Simulation summary

[DFT-r2SCAN] IrSi (space group Pnma, No. 62), structure type MnP, b < a < c, shear plane (101), shear direction [010], all other σij = 0 (remark: past the first instability in r2SCAN): separation of the iridium–silicon neighbours most extended by the load when sheared to 17.5% strain = 3.153 Å, separation of the iridium–silicon neighbours most extended by the load when sheared to 21% strain = 3.322 Å